hexagonal La2O3, oxygen vacancy adjacent to substitutional fluorine on the oxygen site, charge -3, spin 1, on the O site with 6 La at a mean 2.73 Å and the O site with 4 La at a mean 2.39 Å, about C1 symmetry / HSE06 (remark: the ground state is unsure) / net spin on all the F atoms: 0.07 electrons / net spin on all the La atoms: 1.30 electrons / net spin on all the O atoms: 0.63 electrons
silicon-rich amorphous SiN:H containing 13 at.% hydrogen (modeled as Si52N56H16), reaction Si-H + NH3 → Si-NH2 + H2 of one molecule with one Si-H bond, at one 1.49 Å bond picked as typical, with the attacked Si bonded to 1 H, 2 N and 1 Si, and the leaving H to 1 Si, at the transition state / r2SCAN+rVV10 (remark: the glass is a bond-switching model; a higher saddle may lie on the way) / Bader charge of the attacked Si: 2.45 e / Bader charge of the leaving H: -0.54 e / Bader charge of the molecule's N: -1.47 e / Bader charge of the transferred H: 0.48 e
bond-breaking step CH3CH(CH3)OH* → CH3CH(CH2)OH* + hydrogen adatom on iridium (111) with a preadsorbed PF3 density of 2.9 nm⁻², lateral cell area: 1.03 nm² / harmonic transition-state theory on rev-vdW-DF2 (remark: this method missed its lab check on clean surfaces' barriers; may be too fast, as any rise to the separated fragments isn't counted) / log10 of the forward rate constant in s⁻¹ (200 °C): 5.5 / log10 of the forward rate constant in s⁻¹ (300 °C): 6.6 / log10 of the forward rate constant in s⁻¹ (400 °C): 7.4
slab of Pca2_1 Hf0.5Zr0.5O2(111) in contact on both sides with the (111) surface of short-circuited iridium electrodes, 6 cation planes thick, ordered alloy, fcc Ir strained to fit the film, abrupt single-domain model, polarization counted from cubic fluorite, with 1/2 O removed for each outermost cation at its top interface, polarized away from the top interface / r2SCAN+rVV10 (remark: not checked against measurements) / out-of-plane electric field in the film (negative if it opposes the polarization): 1.9 MV/cm
gaseous Ru(chd)(CO)2, name: dicarbonyl(1,3-cyclohexadiene)ruthenium / G0W0@ωB97X-D3(BJ)//ωB97X-D3(BJ) (remark: not checked against measurements) / binding energy of occupied level 1 (counted from the highest, with levels of like energy grouped): 8.0 eV / binding energy of occupied level 2 (counted from the highest, with levels of like energy grouped): 8.4 eV / binding energy of occupied level 3 (counted from the highest, with levels of like energy grouped): 8.5 eV / binding energy of occupied level 4 (counted from the highest, with levels of like energy grouped): 8.8 eV / binding energy of occupied level 5 (counted from the highest, with levels of like energy grouped): 9.7 eV / binding energy of occupied level 6 (counted from the highest, with levels of like energy grouped): 11.3 eV
aqueous SiH(SiH3)F-SiH3 + H3O⁺ reaction (acid hydrolysis of the Si–Si bond in a cluster model of silicon), associative pathway, 3 additional explicit waters, etchant concentration 1 mol/L / ωB97M-V/SMD//B3LYP-D4 (remark: this method missed its lab check; probably too high, as the hydronium must stay beside the bond) / electronic energy of the reactant complex relative to the separated reactants: -22.4 kJ/mol / electronic energy of the intermediate relative to the separated reactants (adduct): -2.1 kJ/mol / electronic energy of the second transition state relative to the separated reactants (Si-Si breaks and 2 H transfers): 87.4 kJ/mol / electronic energy of the product complex relative to the separated reactants: -111.0 kJ/mol
monoclinic HfO2 (space group P21/c), Ca on Hf's site next to interstitial F, net spin 1 μB at charge -2 and 0 μB at charge -3, in a metastable form at charge -3 / r2SCAN (remark: one charge is never the lowest (negative U); the host also self-traps holes; from an extrapolated curve; such barriers missed their lab check, and real ones can be far lower) / classical capture barrier from the configuration-coordinate curves (hole capture at charge -3): 0.02 eV / Marcus capture barrier (hole capture at charge -3): 0.00 eV
gas-phase dissociative ionization e⁻ + Ru(NH2)(hfac)(CO)2 → Ru(NH2)(CO)2⁺ + hfac + 2 e⁻, hfac: hexafluoroacetylacetonato / ωB97M-V//ωB97X-D3(BJ) (remark: not checked against measurements; a ground state's spin is unsure) / thermochemical threshold energy at 0 K: 11.43 eV